tetragonal Hf2CoNi [P4/mmm], Ti substitutional on Hf, sublattice concentration 1/16 by DFT (r2SCAN) => ΔE_sub 0.12 eV